Calculated properties

According to DFT (PBEsol), the band of the Si-H stretch of SiH bonded to three Si (the lower in wavenumber of 2 such; one mode per cell) at the reacting site after the step Si-H* + SiMe3(NMe2) → Si-SiMe3* + HNMe2 on H-terminated Si(111) (one H per surface Si atom) (1.2 nm² cell) (remark: not checked against measurements; the product may have lower forms) has an I<sub>IR</sub> per cell (E ⊥ surface) of 10 km/mol.
According to DFT (PBEsol), the band of the torsion of CH3 bonded to C (mixed with the skeletal bend at N bonded to two C and Hf; 2 modes per cell) at the reacting site after the step O-H* + Hf(NEtMe)4 → O-Hf(NEtMe)3* + HNEtMe on Ge(100)-(2×1) with coadsorbed OH and H (one pair per dimer, all OH along one edge of the dimer row) (1.3 nm² cell) (remark: not checked against measurements; the product may have lower forms; rough, from few k-points) has a sum of the two in-plane components of the infrared intensity per cell of 39 km/mol.
At the r2SCAN+rVV10 level, the band of the antisymmetric N-H stretch of weakly hydrogen-bonded NH2 bonded to Si (5 modes per cell) at the reacting site before the step Mo(CO)6 → Mo(CO)5* + CO on β-Si<sub>3</sub>N<sub>4</sub>(0001) with 6.0 NH<sub>2</sub>/nm² and 6.0 NH/nm² (1.5 nm² cell) (remark: not checked against measurements) shows an I<sub>IR</sub> per cell (E ⊥ surface) of 18 km/mol.
According to DFT (PBEsol), the band of the bend of CH bonded to two C and Hf (mixed with the C-C stretch of CH bonded to two C and Hf; the 4th highest in wavenumber of 6 such; 2 modes per cell) at the reacting site after the step O-H* + O-Hf(C5H5)(NMe2)2* → (O)2Hf(C5H5)(NMe2)* + HNMe2 (earlier: HfCp(NMe2)3 binds at O-H and loses NMe2 as HNMe2) on a-SiO<sub>2</sub> surface at a coverage of 4.1 OH/nm² (1.5 nm² cell) (remark: not checked against measurements; one small patch, and a learned potential made the glass; the product may have lower forms) has an I<sub>IR</sub> per cell (E ⊥ surface) of 35 km/mol.
At the DFT (PBEsol) level, the band of the bend of OH bonded to two Hf (the lower in wavenumber of 2 such; one mode per cell) at the reacting site before the step O-H* + SiMe3Cl → O-SiMe3* + HCl on HfO<sub>2</sub>(-111) (monoclinic, hydroxylated, terminal OH 2.3/nm², bridging OH 2.3/nm²) (1.3 nm² cell) (remark: not checked against measurements) shows an I<sub>IR</sub> per cell (E ⊥ surface) of 25 km/mol.